LAK ΔSCF on r2SCAN geometries run on non-crystalline InGaZnO4, Zn atom (neighbours O at 1.92, 1.94, 2.02 and 2.03 Å; nearest metal Ga at 3.06 Å; 2.67 Å from the defect) at interstitial H (charge +1; as a hydroxyl; nearest metals Zn at 2.5 Å, Zn at 2.5 Å, In at 2.6 Å, Zn at 2.7 Å and Ga at 3.1 Å) (remark: not checked against measurements; a learned potential made the glass; includes a lasting rearrangement of the glass; without the cell's charged background, about 0.2 eV higher per unit of positive charge) finished: Zn 2p core-level binding energy shift relative to the Zn average in the defect-free film = -0.45 eV